Benchmark for K3NaFe2O8 (P-3m1)

Lattice constant a: calculated: r2SCAN meta-GGA 5.771 Å | expt.: 5.827 Å (glaserite type, powder X-ray diffraction)
Lattice constant c: calculated: r2SCAN meta-GGA 7.482 Å | expt.: 7.542 Å (glaserite type, powder X-ray diffraction)